Compound	Symmetry	Method	ΔH$_f$ [eV atom⁻¹]
SrZn$_2$MgGa	I4mm, #107	PET-MAD-S 1.6 (machine-learned potential)	-0.25
TiCr$_3$	Immm, #71	MACE-MPA-0 (machine-learned potential)	0.05